According to HISS, La<sub>4</sub>Mg<sub>3</sub>Ga intermetallic (#166) (at 3 GPa) (remark: without LO-TO splitting) has a highest-frequency Γ mode without LO–TO splitting of 226 cm-1.
At the DFT (r2SCAN) level, the lithium technetium fluoride LiTcF<sub>6</sub> (#225) (remark: without LO-TO splitting) shows a highest-frequency Γ mode without LO–TO splitting of 693 cm-1.
According to LDA+SOC, NbO (niobium(II) oxide) (#166) (remark: without LO-TO splitting) has a highest-frequency Γ mode without LO–TO splitting of 414 cm-1.
At the DFT-PBEsol level, the hafnium molybdenum tin sulfide HfMoSn<sub>2</sub>S<sub>8</sub> (#12) ((010) in-plane biaxial strain of +1.5%) (remark: without LO-TO splitting) shows a highest-frequency Γ mode without LO–TO splitting of 334 cm-1.